First-principles data

ThPd5Cd2(114) slab (space group P4/mmm, #123) | RPBE | E_ads(H) from RPBE -0.43 eV